We ran HSE06 on r2SCAN geometries on a Zn atom (bonded to 4 O; 2.50 Å from the defect) at interstitial H (charge +1; as a hydroxyl; nearest metals Zn at 2.5 Å, Zn at 2.5 Å, Zn at 2.6 Å, In at 2.7 Å and In at 3.2 Å) in amorphous phase of In-Ga-Zn-O with 2:1:3 cation stoichiometry (remark: such values missed their lab check; a learned potential made the glass; includes a lasting rearrangement of the glass) and found that its quadrupole coupling C_Q of ⁶⁷Zn is 25.1 MHz. We ran HSE06 on r2SCAN geometries on a Zn atom (bonded to 3 O; to 4 O without the defect; 1.85 Å from the defect) at an O vacancy (charge +2; the missing O was bonded to 3 Zn; nearest metals Zn at 1.8 Å, Zn at 1.9 Å, Ga at 3.0 Å, Ga at 3.1 Å and Ga at 3.2 Å) in non-crystalline Ga-Zn oxide of metal composition Ga:Zn = 1:2 (remark: such values missed their lab check; a learned potential made the glass; includes a lasting rearrangement of the glass) and found that its quadrupole coupling C_Q of ⁶⁷Zn is 47.2 MHz. We ran r²SCAN on a Zn atom (bonded to 4 O; 2.65 Å from the defect) at interstitial H (charge -1; as a hydroxyl; nearest metals Zn at 2.7 Å, In at 2.7 Å, Zn at 2.8 Å, Zn at 3.1 Å and Zn at 3.1 Å) in non-crystalline In-Zn oxide of metal composition In:Zn = 1:2 (remark: such values missed their lab check; a learned potential made the glass; it may ionize in a larger cell; metals trap two of the electrons, and in HSE06 such forms are almost never as stable as charge +1; includes a lasting rearrangement of the glass; the sign means little, as η is near 1) and found that its quadrupole coupling C_Q of ⁶⁷Zn is 22.4 MHz and its field-gradient asymmetry η is 0.91. We ran LAK on r2SCAN geometries on a Zn atom (bonded to 5 O at 1.90 to 2.43 Å) in amorphous phase of In-Ga-Zn-O with 1:1:4 cation stoichiometry (quenched sample no. 5, free of defects) (remark: such values missed their lab check; a learned potential made the glass) and found that its quadrupole coupling C_Q of ⁶⁷Zn is 29.0 MHz. We ran r²SCAN on a Zn atom (bonded to 4 O; 3.18 Å from the defect) at interstitial H (charge -1; as H on metal; nearest metals Zn at 1.6 Å, Ga at 2.6 Å, Zn at 2.7 Å, Zn at 3.0 Å and Ga at 3.0 Å) in amorphous Ga-Zn oxide (Ga:Zn = 1:5) (remark: such values missed their lab check; a learned potential made the glass; usually not the lowest form at this charge; includes a lasting rearrangement of the glass) and found that its quadrupole coupling C_Q of ⁶⁷Zn is 14.1 MHz and its field-gradient asymmetry η is 0.05. We ran HSE06 on r2SCAN geometries on a Zn atom (bonded to 5 O; 2.97 Å from the defect) at interstitial H (charge -1; as H on metal; nearest metals In at 1.8 Å, In at 2.1 Å, Zn at 3.0 Å, In at 3.1 Å and In at 3.4 Å) in amorphous In-Ga-Zn oxide (In:Ga:Zn = 4:1:1) (remark: such values missed their lab check; a learned potential made the glass; usually not the lowest form at this charge) and found that its quadrupole coupling C_Q of ⁶⁷Zn is 20.8 MHz. We ran HSE06 on r2SCAN geometries on a Zn atom (bonded to 5 O; 3.69 Å from the defect) at an O vacancy holding one H (charge -1; as H on metal; the missing O was bonded to 2 In and 1 Zn; nearest metals In at 1.5 Å, In at 1.8 Å, Zn at 2.1 Å, Ga at 3.3 Å and Zn at 3.5 Å) in low-density a-InGaZnO<sub>4</sub> model with ρ = 5.24 g·cm⁻³ (remark: such values missed their lab check; a learned potential made the glass; it may ionize in a larger cell; metals trap two of the electrons, and in HSE06 such forms are almost never as stable as charge +1) and found that its quadrupole coupling C_Q of ⁶⁷Zn is -28.6 MHz. When a Zn atom (bonded to 3 O and 1 H; to 4 O without the defect; 1.78 Å from the defect) at an O vacancy holding one H (charge +1; as H on metal; the missing O was bonded to 1 In and 3 Zn; nearest metals Zn at 2.0 Å, Zn at 2.1 Å, In at 2.4 Å, Zn at 2.8 Å and Zn at 3.4 Å) in non-crystalline In-Zn oxide of metal composition In:Zn = 1:3 is calculated with r²SCAN (remark: such values missed their lab check; a learned potential made the glass), the quadrupole coupling C_Q of ⁶⁷Zn is 50.7 MHz and the field-gradient asymmetry η is 0.23. We ran LAK on r2SCAN geometries on a Zn atom (bonded to 3 O and 1 H; to 3 O without the defect; 1.70 Å from the defect) at an O vacancy holding one H (charge -1; as H on metal; the missing O was bonded to 1 Ga and 3 Zn; nearest metals Zn at 1.7 Å, Zn at 1.9 Å, Ga at 2.2 Å, Zn at 2.6 Å and Ga at 3.2 Å) in non-crystalline Ga-Zn oxide of metal composition Ga:Zn = 1:1 (remark: such values missed their lab check; a learned potential made the glass; metals trap two of the electrons) and found that its quadrupole coupling C_Q of ⁶⁷Zn is 25.3 MHz. When a Zn atom (bonded to 4 O at 1.91 to 2.12 Å) in amorphous phase of In-Ga-Zn-O with 5:1:6 cation stoichiometry (quenched sample no. 7, free of defects) is calculated with LAK on r2SCAN geometries (remark: such values missed their lab check; a learned potential made the glass), the quadrupole coupling C_Q of ⁶⁷Zn is 42.9 MHz. When a Zn atom (bonded to 3 O; to 4 O without the defect; 1.99 Å from the defect) at an O vacancy (charge 0; the missing O was bonded to 1 In, 1 Ga and 1 Zn; nearest metals Ga at 1.6 Å, In at 1.6 Å, Zn at 2.0 Å, In at 3.3 Å and Zn at 3.4 Å) in amorphous In-Ga-Zn oxide (In:Ga:Zn = 2:1:2) is calculated with LAK on r2SCAN geometries (remark: such values missed their lab check; a learned potential made the glass), the quadrupole coupling C_Q of ⁶⁷Zn is 26.7 MHz. When a Zn atom (bonded to 4 O; 2.57 Å from the defect) at interstitial H (charge +1; as a hydroxyl; nearest metals Zn at 2.4 Å, Zn at 2.4 Å, Zn at 2.6 Å, Zn at 2.6 Å and In at 2.7 Å) in non-crystalline In-Zn oxide of metal composition In:Zn = 1:5 is calculated with LAK on r2SCAN geometries (remark: such values missed their lab check; a learned potential made the glass), the quadrupole coupling C_Q of ⁶⁷Zn is -9.6 MHz.